First-principles data

Ge1 Sn1 Te3 (P-31m, #162) by r2SCAN+rVV10 -> ΔE_f -0.2 eV/atom
Th2Co2Tl (Cmmm) by r²SCAN -> ΔE_f -0.2 eV/atom